Within PET-MAD-S 1.6 (machine-learned potential), In₄HgSeTe₂ [P2/m, no. 10] is found to have a shear modulus (VRH average) of 16.47 GPa, a Young's modulus (Voigt–Reuss–Hill average) of 43.11 GPa, a Poisson's ratio (Hill) of 0.309, a polycrystalline longitudinal sound velocity of 2.853 km s⁻¹, a transverse acoustic velocity v_T in polycrystalline form of 1.501 km s⁻¹ and a Debye temperature Θ_D from the average sound velocity of 164.1 K. Within PET-MAD-S 1.6 (machine-learned potential), TaAu₄Ag [P4/mmm, no. 123] is found to have a shear modulus (VRH average) of 34.72 GPa, a Young's modulus (Voigt–Reuss–Hill average) of 95.45 GPa, an elastic stiffness constant C11 of 183.5 GPa, an elastic stiffness constant C12 of 104.2 GPa, an elastic stiffness constant C13 of 103.1 GPa and an elastic stiffness constant C33 of 157.0 GPa.